DFT results

compound  case  theory  remark  result
O vacancy with added 2 H near the interface of SiO2 on the polar faces of 4H-SiC  a-SiO2, 5.0 Å from interface 1 with the Si-terminated (0001) face of 4H-SiC  HISS  one site in one model; the passivant doesn't stay bonded at the defect; not checked against measurements  binding energy (positive if bound) relative to 2 free H atoms (charge +2 before and after) 5.72 eV; binding energy (positive if bound) relative to 2 free H atoms (charge +1 before and after) 4.58 eV; binding energy (positive if bound) relative to 2 free H atoms (Fermi level at the VBM of 4H-SiC) 5.72 eV
O vacancy with added 2 H near the interface of amorphous Al2O3 on ZnO(11-20)  0.5 Å into the a-Al2O3 from interface 1  HSE06  one site in one model; a lower structure may be missing; the passivant doesn't stay bonded at the defect; not checked against measurements  binding energy (positive if bound) relative to 2 free H atoms (Fermi level at the VBM of ZnO) 7.40 eV
a Si vacancy with added 2 H near the interface of pseudomorphic Si0.75Ge0.25 on Si(001)  3.4 Å into the Si from interface 1  r²SCAN  one site in one model; a nearby site is lower; a lower state of another sort isn't counted; not checked against measurements  binding energy (positive if bound) relative to 2 free H atoms (charge 0 before and after) 6.17 eV; binding energy (positive if bound) relative to 2 free H atoms (Fermi level at the VBM of Si0.75Ge0.25) 6.17 eV
O vacancy decorated with 2 H atoms in the interfacial region of Al2O3 on cation-terminated In0.5Ga0.5As(001)  0.1 Å into In0.5Ga0.5As from interface 1 (cation-terminated top (001) face of In0.5Ga0.5As, in contact with Al2O3)  r²SCAN  one site in one model; not checked against measurements  binding energy (positive if bound) relative to 2 free H atoms (charge +2 before and after) 5.58 eV; binding energy (positive if bound) relative to 2 free H atoms (charge 0 before and after) 4.24 eV; binding energy (positive if bound) relative to 2 free H atoms (Fermi level at the VBM of In0.5Ga0.5As) 4.60 eV; binding energy (positive if bound) relative to 2 free H atoms (Fermi level at mid-gap of In0.5Ga0.5As) 4.41 eV; binding energy (positive if bound) relative to 2 free H atoms (Fermi level at the CBM of In0.5Ga0.5As) 4.24 eV
near-interface Si vacancy bearing 2 H atoms in the Si3N4/Si(001) stack  located in Si, interface 1 at a distance of 1.2 Å  HSE06  one site in one model; the defect moves or rebonds away from this site; includes a wider rearrangement of the stack; not checked against measurements  binding energy (positive if bound) relative to 2 free H atoms (charge +2 before and after) 6.40 eV; binding energy (positive if bound) relative to 2 free H atoms (charge +1 before and after) 6.79 eV
complex of one nitrogen vacancy and 2 hydrogen atoms near the interface of Si3N4 on the polar surfaces of GaN  5.1 Å inside the a-Si3N4 layer, measured from interface 1 with the Ga-face (0001) of GaN  r²SCAN  one site in one model; includes a wider rearrangement of the stack; its rebonding leaves an atom further out short of a bond; the passivant doesn't stay bonded at the defect; not checked against measurements  binding energy (positive if bound) relative to 2 free H atoms (charge +3 before and after) 6.66 eV; binding energy (positive if bound) relative to 2 free H atoms (Fermi level at the VBM of GaN) 6.66 eV
complex of one nitrogen vacancy and 2 hydrogen atoms near the interface of Si3N4 on the polar surfaces of Al0.25Ga0.75N  within amorphous Si3N4, 1.2 Å from interface 1 (Al0.25Ga0.75N (0001), metal face, against Si3N4)  r²SCAN  one site in one model; not checked against measurements  binding energy (positive if bound) relative to 2 free H atoms (charge +2 before and after) 5.69 eV; binding energy (positive if bound) relative to 2 free H atoms (charge +1 before and after) 5.49 eV; binding energy (positive if bound) relative to 2 free H atoms (charge 0 before and after) 4.48 eV; binding energy (positive if bound) relative to 2 free H atoms (charge -1 before and after) 4.61 eV; binding energy (positive if bound) relative to 2 free H atoms (Fermi level at mid-gap of Al0.25Ga0.75N) 5.49 eV; binding energy (positive if bound) relative to 2 free H atoms (Fermi level at the CBM of Al0.25Ga0.75N) 4.61 eV
a regular Sn-Al bond with added 2 H near the interface of amorphous Al2O3 on SnO(001)  0.7 Å into the SnO from interface 1  HSE06+D3(BJ)  one site in one model; the passivant doesn't stay bonded at the defect; the defect moves or rebonds away from this site; not checked against measurements  binding energy (positive if bound) relative to 2 free H atoms (Fermi level at the VBM of SnO) 5.50 eV; binding energy (positive if bound) relative to 2 free H atoms (Fermi level at mid-gap of SnO) 5.26 eV; binding energy (positive if bound) relative to 2 free H atoms (Fermi level at the CBM of SnO) 5.01 eV